Experiment gives bulk PbTe (rocksalt, Fm-3m) a smallest direct gap of 0.32 eV (300 K, direct). HSEsol gives the (001) surface of rock-salt PbTe [Fm-3m] (6.4 Å film) a calculated direct gap E<sub>g</sub>,dir of 1.626 eV. DFT-PBEsol gives a neutral vacancy on the bismuth sublattice in BiNbLi<sub>2</sub>O<sub>6</sub> [No. 146] (40 atoms per supercell) a total magnetic moment per cell of 5.002 μ_B and a largest local spin magnetic moment μ<sub>spin</sub> of 0.677 μ_B.